DFT results

With hybrid DFT (HSE06), we obtain for a lithium-on-gold substitution in blue gold (AuIn2) (1 in 8) an electronic density of states near the Fermi level (within about 0.4 eV) of 0.282 states/eV per atom.
Calculations on a nickel-on-magnesium substitution (site 1 of 2) in Mg3Sc9O2 [P-3m1] (1 in 6) with BEEF-vdW yield an electronic density of states near the Fermi level (within about 0.4 eV) of 1.051 states/eV per atom.
With r2SCAN+SOC, we obtain for the (0001) surface of Pt2AgTe3 [P-3m1] (10.3 Å film) a calculated band gap E_g of 0.00 eV.
With DFT (PBEsol), we obtain for a neutral cadmium vacancy in CdIn2S2Se2 [C2] (35-atom cell, from the pure elements) an energy of formation of 3.56 eV.
With DFT (r2SCAN), we obtain for an antimony-on-zinc substitution (next to 4 S) in Zn3S2Se [P31m] (16.7% Sb) a lattice parameter a of 6.899 Å, a cell length c of 6.577 Å and a change in average atomic volume of 9.654 %.
Calculations on SrScCuTe3 [P21/m] with PET-OMAD-S (machine-learned potential) yield a lowest optical-branch frequency at the BZ center (negative for an imaginary mode) of 36.67 cm^-1.
Calculations on a selenium-on-bromine substitution in K3F2Br [Immm] (1 in 5) with r2SCAN+D4 yield a net spin magnetisation per cell of 1 μ_B and a maximum site-projected spin moment of 0.816 μ_B.
With hybrid DFT (HSE06), we obtain for the (010) surface of Fe6PdNi5 [Cmmm] (5.3 Å film) a work function Φ of 4.37 eV.
With DFT (PBEsol), we obtain for a (001) thin film of Hf4VC5 (about 11 Å thick ({100} on the underlying cubic axes)) (remark: doubtful) an electronic density of states near the Fermi level (within about 0.2 eV) of 0.274 states/eV per atom.
With WC, we obtain for Ti3AlC [Pm-3m] an electronic density of states near the Fermi level (within about 0.4 eV) of 0.692 states/eV per atom.
With DFT-LDA, we obtain for the (100) surface of Ti5InBi2 [I4/mcm] (10.6 Å film) an electronic density of states near the Fermi level (within about 0.2 eV) of 1.211 states/eV per atom.
Calculations on YLuCl3F3 [Fmm2] with DFT (r2SCAN) yield a crystal density of 3.339 g/cc, a mean NN distance of 2.306 Å, a lattice parameter a of 8.518 Å, a lattice parameter b of 10.46 Å, a cell length c of 9.541 Å and a F–neighbour distance averaged over the 2 closest atoms of 2.150 Å.
Calculations on Cd substituting for V in tetragonal zircon BiVO4 [I41/amd] (1 in 6) with WC (remark: doubtful: it includes the strain energy of another functional's geometry) yield an energy of substitution of 10.56 eV.
Calculations on a neutral Al-on-Sb antisite in InAlAsSb [P3m1] (36-atom cell) with DFT-LDA (remark: doubtful) yield a net spin magnetisation per cell of 0.267 μ_B and a maximum site-projected spin moment of 0.031 μ_B.
Calculations on the (11-20) surface of MgZnGa [P-6m2] (6.5 Å film) with hybrid DFT (HSE06) yield a work function Φ of 4.18 eV.
With BEEF-vdW, we obtain for a neutral indium vacancy (site 1 of 3) in Pd6CuIn5 [C2/m] (24-atom cell, from the pure elements) (remark: doubtful: it includes the strain energy of another functional's geometry) an energy of formation of 1.14 eV.